Simulation summary

Crystal & Symmetry & Case & Theory & Result \\
\hline
NbWC$_{2}$ & Pmmm, No. 47 & at 3 gigapascals & DFT-LDA & calculated energy gap 0.00 eV \\
Ba$_{2}$SrHf$_{3}$O$_{9}$ & P4/mmm, No. 123 & - & DFT (PBE) & ρ 7.894 g/cm3; ⟨d$_{NN}$⟩ 2.255 Å; a-axis length 4.180 Å; c-axis lattice parameter 12.54 Å; average distance from the Hf site to its 5 nearest neighbors 2.086 Å \\